Calculated properties

With DFT (LDA), we obtain for orthorhombic Zr$_2$MoSi$_6$ in No. 21 a density of states within about 0.2 eV of the Fermi energy of 0.263 states/eV per atom.